DFT results

r2SCAN gives brittle cleavage parallel to the (110) crystallographic plane of lithium fluoride in Fm-3m (cleavage across an interplanar gap of 1.41 Å, exposing Li and F atoms on each side) a traction at a rigid opening displacement of 0.55 Å of 15.3 GPa.